Computed values

At the r²SCAN level, Ca₂PN₃ [Cmce, no. 64] shows a Fröhlich α (electrons) of 1.65, a binding energy of the electron polaron of 119 meV, an e⁻ polaron eff. mass of 0.83 m_0, a hole Fröhlich coupling constant of 2.45, a hole-polaron binding energy E_b of 177 meV and an average ħω_LO of 70 meV. According to r²SCAN+U, NiCoFeO₄ [Imma, no. 74] (at 600 kelvin) has a median heat-carrier MFP of 60 nm, a median v_g (heat carriers) of 3.8 km s⁻¹ and a median relaxation time of heat-carrying phonons of 14 ps.